Simulation summary

When HfSb in Cmcm is calculated with r²SCAN, the density is 10.90 g/cm3, the mean nearest-neighbour (NN) spacing is 2.869 Å, the unit cell dimension a is 3.786 Å, the lattice parameter b is 10.39 Å, the c is 13.95 Å and the shortest distance between hafnium and a neighbouring atom is 2.814 Å.
When Cu1 Se1 Te1 Ti6 in P-6 is calculated with r2SCAN+SOC, the density of states within about 0.2 eV of the Fermi energy is 0.605 states/eV per atom.
We ran GGA-PBEsol on Ba1 Cr1 O6 Sn1 Sr1 in F-43m ((001) in-plane biaxial strain of -1.5%) and found that its net magnetization is 0.20 μB/atom.
We ran SevenNet-0 (machine-learned potential) on Al4 Cd1 In3 Ir4 Rh4 in P-43m and found that its aggregate compressional wave velocity VP is 4.240 km/s, its transverse acoustic velocity vT in polycrystalline form is 1.335 km/s and its ΘD (elastic) is 181.6 K.
We ran LDA+U on Fe3 Ge1 O4 in I-42m (P = 3 GPa) (remark: not the ground state) and found that its net magnetization is 1.50 μB/atom.
In the lab, unstrained CuAlSe2 (chalcopyrite, I-42d) shows a band gap of 2.7 eV (298 K). When chalcopyrite copper aluminum diselenide in I-42d ((100) in-plane biaxial strain of +3%) is calculated with GGA-PBEsol, the calculated min. direct gap is 0.824 eV.
We ran G0W0+BSE on PbH4 in C2/c (at 1 GPa) and found that its electron–hole binding energy of the lowest direct excitonic state is 0.565 eV, its spectral position of the lowest-energy bright exciton is 5.711 eV and its 589 nm refractive index with excitonic contributions included is 1.951.
When ordered InP0.5Sb0.5 in P3m1 is calculated with GGA-PBEsol, the formation energy is -0.08 eV/atom.